Computed values

compound  system  method  remark  change in zero-point energy on reaction [eV]
otherwise clean Si(001)-2×1  reaction PH* → P* + H* (decomposition of an adsorbed fragment; the group's H moves to a surface Si atom that is bonded to its site) bridging neighbouring atoms of two dimers in one row (Si and Si), 2.36 nm² cell  r2SCAN+rVV10  a state with two lone dangling bonds may have a lower, spin-polarized form; other bonds change too; the path was followed in a higher electronic state; the surface rearranged as it relaxed  0.02